Calculated properties

Formula & Symmetry & System & Functional & Remark & Result \\
\hline
V5Pt4Ni & P4/mmm & - & PET-OMat-S (machine-learned potential) & - & cell volume per atom 13.9 A^3/atom \\
Heusler GaCo$_2$Ti & - & zirconium-on-titanium substitution (ZrTi), 1-in-8 replacement & DFT (r2SCAN) & - & density of states within about 0.4 eV of the Fermi energy 0.416 states/eV per atom; spin polarization P close to the Fermi level 57.11 %; net magnetic moment of the simulation cell (spin only) 8.178 μ_B; highest spin moment of any atom 0.818 μ_B \\
Ti2NbZn3 & P4/mmm & (110) surface, 4.0 Å film & DFT (r2SCAN) & - & density of states within about 0.2 eV of the Fermi energy 1.608 states/eV per atom \\
ZrCuGe & Pnma & Ti substituting for Zr, 1 in 8 & DFT-LDA & - & density of states within about 0.4 eV of the Fermi energy 0.472 states/eV per atom \\
RuLa$_2$LiO$_6$ & C2/m, #12 & cobalt-on-ruthenium substitution (CoRu), 1-in-4 replacement & DFT (PBEsol) & not the ground state & ΔE$_{sub}$ 0.53 eV \\
W$_2$NbS$_3$Te$_3$ & Cm, #8 & neutral sulfur-site vacancy (VS) (site 2 of 3), supercell size: 27 atoms, reference: pure elements & PET-OMat-S (machine-learned potential) & doubtful: it includes the strain energy of another functional's geometry & defect formation energy 3.21 eV \\
double perovskite OsScCa$_2$O$_6$(0 1 0) surface & - & 11.2 Å thick film & DFT (r2SCAN) & not the ground state & specific surface energy 1.58 J/m² \\
RuCa$_2$H$_6$ & Fm$\bar{3}$m, #225 & - & r2SCAN+D3(BJ)-ATM & - & enthalpy of formation -0.74 eV/atom \\
MoW$_3$Se$_5$Te$_3$ & P1, #1 & neutral selenium-site vacancy (VSe) (site 2 of 5), supercell size: 24 atoms, reference: pure elements & hybrid DFT (HSE06) & doubtful: it includes the strain energy of another functional's geometry & defect formation energy 3.38 eV \\
Ge$_{11}$C & C2, #5 & neutral germanium-site vacancy (VGe) (site 4 of 6), 24-atom supercell, Ge-rich conditions & PET-OMAD-S (machine-learned potential) & - & defect formation energy 1.03 eV \\
AlAu$_2$Ca & R$\bar{3}$m, #166 & - & DFT (PBEsol) & - & elastic constant C$_{13}$ 39.69 GPa; elastic constant C$_{33}$ 54.21 GPa; elastic constant C$_{44}$ 23.42 GPa; Poisson's ratio (Voigt–Reuss–Hill average) 0.298; polycrystalline P-wave velocity 3.300 km s⁻¹; aggregate shear-wave velocity V$_S$ 1.770 km s⁻¹ \\
CoRhTi$_4$ & P4/mmm, #123 & neutral rhodium antisite on the cobalt site (RhCo), supercell size: 24 atoms, reference: pure elements & PET-OMat-S (machine-learned potential) & - & defect formation energy -0.91 eV \\
Ti3W4 & R-3m & (0001) surface, 19.0 Å film & hybrid DFT (HSE06) & doubtful: it includes the strain energy of another functional's geometry & specific surface energy 3.40 J/m² \\
PbTiO$_4$ & I4$_1$md, #109 & neutral titanium-site vacancy (VTi), simulation box of 24 atoms & SOGGA & - & calculated electronic gap between occupied and empty levels 0.000 eV \\
Pt$_3$BaAs(1 1 0) surface & Cmcm, #63 & 10.9 Å thick film & hybrid DFT (HSE06) & doubtful: it includes the strain energy of another functional's geometry & specific surface energy 0.64 J/m² \\
GaScN$_2$(0 1 0) surface & Cm, #8 & 8.4 Å thick film & DFT (r2SCAN) & - & valence band maximum below the vacuum level 4.33 eV \\
La$_3$Sr$_3$Na$_3$OF$_{17}$ & P1, #1 & - & PBEsol+D3(BJ) & - & highest spin moment of any atom 0.709 μ_B \\
Sc6PtTe2 & P31m & neutral Pt-on-Te antisite, 27-atom cell & DFT (r2SCAN) & - & density of states within about 0.4 eV of the Fermi energy 1.077 states/eV per atom \\
CoLaGe$_3$(1 0 0) surface & I4mm, #107 & 4.3 Å thick film & DFT (r2SCAN) & - & workfunction 4.15 eV \\
In$_2$Mg(10$\bar{1}$0) surface & P$\bar{6}$2m, #189 & 4.8 Å thick film & SG4 & - & workfunction 3.69 eV \\
HgBiAs & P3m1 & (11-20) surface, 10.2 Å film & DFT (r2SCAN) & - & valence band maximum below the vacuum level 4.47 eV \\
AgIrSc$_2$(1 1 0) surface & Fm$\bar{3}$m, #225 & 4.6 Å thick film & DFT (r2SCAN) & - & average distance from each atom to its closest neighbor 2.652 angstrom; z$_{max}$ − z$_{min}$ of the slab's atomic positions 2.449 angstrom; shortest interatomic distance 2.581 angstrom \\
Ga$_4$N$_2$PAs(0 1 0) surface & Cm, #8 & 5.3 Å thick film & DFT (PBEsol) & - & specific surface energy 0.54 J/m² \\
GaZr$_4$Si & - & (101) slab, ca. 8 Å thick, in the ordered crystal's own setting, outermost Ga sites occupied by Al & optPBE-vdW & - & calculated bandgap energy 0.00 eV \\